| Crystal | Symmetry | Method | Remark | Result |
|---|---|---|---|---|
| CoLaSb3 | Pbcm | r2SCAN | - | magnitude of the Co spin magnetic moment with spin-orbit coupling 0.79 μ_B; net spin magnetisation including spin-orbit coupling 0.66 μB per formula unit |
| Ta3Te4S2 | C2/m | r2SCAN+rVV10 | metallic, and in good metals electrons carry most of the heat | ratio of bulk modulus to shear modulus 1.39; longitudinal elastic wave velocity (v_l) 2.87 km s⁻¹; transverse elastic wave velocity v_t 1.74 km s⁻¹; average acoustic velocity 1.92 km s⁻¹; Debye temperature 195 K; minimum lattice contribution to the thermal conductivity 0.41 W/(m·K) |
| SrSbAsO6 | P312 | r2SCAN | - | modulus of rigidity (G) 56.1 GPa; Young modulus 144 GPa; Poisson ratio (ν) 0.29; volumetric mass density 5.19 g/cm³; bulk modulus 102 GPa; universal anisotropy 1.2 |
| AlGeTe | R-3m | r2SCAN+rVV10 | - | hole eff. mass (ab plane) 1.1 m₀; m*_h,∥c 0.15 m₀ |